[r2SCAN shifted to the HSE06 gap + spin-orbit coupling] LiSr2BiS4 (Imma): long-wavelength refractive index = 2.59, high-frequency dielectric constant = 6.71, RI at 589 nm = 2.99, long-wavelength refractive-index anisotropy = 0.135, birefringence value (Δn) at λ = 589 nm = 0.316, direct absorption onset at α = 1 μm⁻¹ = 2.19 eV
[r2SCAN+U+rVV10 shifted to the HSE06 gap] lithium chromium iodide (Li5CrI8) (Cmmm, #65): long-wavelength refractive index = 2.16, high-frequency dielectric constant = 4.67, RI at 589 nm = 2.46, long-wavelength refractive-index anisotropy = 0.012, birefringence value (Δn) at λ = 589 nm = 0.034, direct absorption onset at α = 1 μm⁻¹ = 2.23 eV
[r2SCAN+U shifted to the HSE06 gap] lithium magnesium manganese bromide (Li2MgMnBr6) (R3, #146): long-wavelength refractive index = 1.88, high-frequency dielectric constant = 3.52, RI at 589 nm = 1.92, long-wavelength refractive-index anisotropy = 0.003, birefringence value (Δn) at λ = 589 nm = 0.005, Abbe coefficient = 31
[r2SCAN+rVV10 shifted to the HSE06 gap] W3Te4Se2 (P3m1): long-wavelength refractive index = 3.66, high-frequency dielectric constant = 13.4, RI at 589 nm = 4.38, long-wavelength refractive-index anisotropy = 0.780, birefringence value (Δn) at λ = 589 nm = 1.198, direct absorption onset at α = 1 μm⁻¹ = 1.45 eV